First-principles data

Nb3Au (space group P4/mmm), Cd incorporated on the Au sublattice, 1 out of 8 | r2SCAN+SOC | electronic density of states near the Fermi level (within about 0.4 eV) 0.852 states/eV per atom
Ti7Ni3 (space group P63mc) | HSEsol | electronic density of states near the Fermi level (within about 0.4 eV) 0.857 states/eV per atom
Nb2MoNi (space group P4/mmm), Ta incorporated on the Nb sublattice, 1 out of 16 | r²SCAN | electronic density of states near the Fermi level (within about 0.4 eV) 0.818 states/eV per atom
La2AgCu3Al4 (space group P-4m2), neutral Al vacancy (site 3 of 3), supercell size: 30 atoms | r2SCAN+SOC | electronic density of states near the Fermi level (within about 0.4 eV) 0.592 states/eV per atom
Mg2RuCoSb2 (space group C2/c), Al incorporated on the Co sublattice, 1 out of 4 | HSE | electronic density of states near the Fermi level (within about 0.4 eV) 0.223 states/eV per atom | spin polarisation near the Fermi level 29.49 % | net spin magnetisation per cell 4.024 Bohr magnetons | maximum local spin moment 1.723 Bohr magnetons
YNb2Pd9 (space group P4/mmm), neutral Pd vacancy (site 2 of 4), supercell size: 24 atoms | HSE | electronic density of states near the Fermi level (within about 0.4 eV) 0.481 states/eV per atom
Y2RuIn3 (space group P63/mmc), neutral Ru self-interstitial, supercell size: 36 atoms | HSE12s | electronic density of states near the Fermi level (within about 0.4 eV) 0.416 states/eV per atom
YbRh2Si2 (space group I4/mmm), neutral Rh vacancy, 25-atom cell | GGA-PBEsol (remark: doubtful) | electronic density of states near the Fermi level (within about 0.4 eV) 2.621 states/eV per atom
MgSnIn4S8 (space group R3m) | HSE | electronic density of states near the Fermi level (within about 0.4 eV) 0.117 states/eV per atom
Sc3Ir3Ge2Si (space group P31m), neutral Ge vacancy, supercell size: 27 atoms | r²SCAN | electronic density of states near the Fermi level (within about 0.4 eV) 0.436 states/eV per atom
BaNbNiAs2 (space group I-4m2), Sb incorporated on the As sublattice, 1 out of 10 | HSE | electronic density of states near the Fermi level (within about 0.4 eV) 0.502 states/eV per atom
B20 NiSi (space group P213), Bi incorporated on the Ni sublattice, 1 out of 16 | r²SCAN (remark: doubtful: the average over energy may be far from the value at the Fermi level itself, and can even change the other way) | electronic density of states near the Fermi level (within about 0.4 eV) 0.364 states/eV per atom
Ba3Au8Sn3 (space group C2/m), Cu incorporated on the Au sublattice (8-fold site), 12.5% Cu doping | DFT-LDA | electronic density of states near the Fermi level (within about 0.4 eV) 0.409 states/eV per atom
Cu3SbSe4 (space group I-42m), Mo substituting for Cu (site 1 of 2), 16.7% Mo | WC | electronic density of states near the Fermi level (within about 0.4 eV) 0.340 states/eV per atom | spin polarisation near the Fermi level 11.30 % | net spin magnetisation per cell 0.766 Bohr magnetons | maximum local spin moment 0.564 Bohr magnetons
SrPdP (space group P-6m2) | HISS (remark: doubtful) | electronic density of states near the Fermi level (within about 0.4 eV) 0.263 states/eV per atom
IrRh2CoO8 (space group Cmmm), neutral N interstitial, 24-atom cell | GGA-PBEsol | electronic density of states near the Fermi level (within about 0.4 eV) 0.510 states/eV per atom
Sc12FeAl3 (space group P4/mmm), neutral Fe-on-Al antisite defect (site 2 of 2), supercell size: 32 atoms | r²SCAN (remark: doubtful) | electronic density of states near the Fermi level (within about 0.4 eV) 1.010 states/eV per atom | spin polarisation near the Fermi level 29.22 % | net spin magnetisation per cell 3.127 Bohr magnetons
RhCo3N (space group Pm-3m), C incorporated on the N sublattice, 1 out of 8 | GGA-PBEsol | electronic density of states near the Fermi level (within about 0.4 eV) 1.237 states/eV per atom | spin polarisation near the Fermi level -46.18 % | maximum local spin moment 1.570 Bohr magnetons
Fe4PtPd (space group F-43m), Mn incorporated on the Fe sublattice, 1 out of 16 | GGA-PBEsol | electronic density of states near the Fermi level (within about 0.4 eV) 0.904 states/eV per atom | spin polarisation near the Fermi level -0.94 % | net spin magnetisation per cell 38.72 Bohr magnetons | maximum local spin moment 2.376 Bohr magnetons
Zr3Ru4Ga (space group P4/mmm) | r²SCAN | electronic density of states near the Fermi level (within about 0.4 eV) 0.277 states/eV per atom
Ta2TiSi3C6 (space group P3m1), B incorporated on the C sublattice (site 5 of 6), 1 out of 18 | r2SCAN+D3(BJ)-ATM | electronic density of states near the Fermi level (within about 0.4 eV) 0.288 states/eV per atom
Au5Cu (space group P-62m) | r²SCAN | electronic density of states near the Fermi level (within about 0.4 eV) 0.311 states/eV per atom
Pd3Bi (space group Pmma), Si incorporated on the Bi sublattice (site 2 of 2), 1 out of 8 | r²SCAN | electronic density of states near the Fermi level (within about 0.4 eV) 0.526 states/eV per atom
TaNb7AsP7 (space group P2) | r2SCAN-L | electronic density of states near the Fermi level (within about 0.4 eV) 0.261 states/eV per atom
Mg2Ti4CN (space group P-3m1), B substituting for C, 1 in 4 | HSE | electronic density of states near the Fermi level (within about 0.4 eV) 0.463 states/eV per atom
Y3Pd12Bi (space group P4/mmm), neutral Y interstitial, 32-atom cell | r²SCAN | electronic density of states near the Fermi level (within about 0.4 eV) 0.281 states/eV per atom
PtSSe (space group P-3m1), Ga substituting for Pt, 1 in 8 | r2SCAN+D3(BJ) | electronic density of states near the Fermi level (within about 0.4 eV) 0.191 states/eV per atom
V6WSi (space group Pm-3), neutral vanadium vacancy, supercell size: 32 atoms | TM | electronic density of states near the Fermi level (within about 0.4 eV) 1.018 states/eV per atom
hexagonal Nb5Si3, Cd incorporated on the Nb sublattice (8-fold site), 1 out of 20 | rev-vdW-DF2 | electronic density of states near the Fermi level (within about 0.4 eV) 0.683 states/eV per atom
Y3Ag2Si4 (space group C2/m), neutral Si self-interstitial, supercell size: 27 atoms | r²SCAN | electronic density of states near the Fermi level (within about 0.4 eV) 0.307 states/eV per atom
Ca2AgIn8 (space group P4/mmm) | HSE12 | electronic density of states near the Fermi level (within about 0.4 eV) 0.353 states/eV per atom
Mn4FeAl5 (space group P4/mmm), neutral Al vacancy (site 1 of 3), supercell size: 40 atoms | r²SCAN | electronic density of states near the Fermi level (within about 0.4 eV) 0.619 states/eV per atom | spin polarisation near the Fermi level -47.19 % | maximum local spin moment 2.911 Bohr magnetons